DFT results

Task: estimate the r2SCAN+rVV10 result for the etch step (*O)2TiF2 + HF(g) → (*O)TiF3 + *OH (HF breaking the Ti-O back bond; once the site has reacted with 1 HF; Ti in place of the reacting Si atom; the site also has a dative bond to *OH) on α-cristobalite SiO2(101) with 4.9 single silanols per nm² (1.63 nm² cell) (remark: charges from the smooth valence density).
Answer: Σq_Bader (gas-derived atoms, products adsorbed) 0.08 e

Q: What does r2SCAN+rVV10 give for the etch step CF3I(g) → CF2 (on 1 N) + F (on 1 Si) + I (on 1 Si) (CF3I breaking its C-I bond) on clean β-Si$_3$N$_4$(0001) surface (1.50 nm² cell) (remark: the surface is metastable, as it has a lower form; charges from the smooth valence density)?
A: The summed Bader partial charge of the atoms supplied by the gas (transition state) is -0.15 e and the Σq_Bader (gas-derived atoms, products adsorbed) is -0.36 e.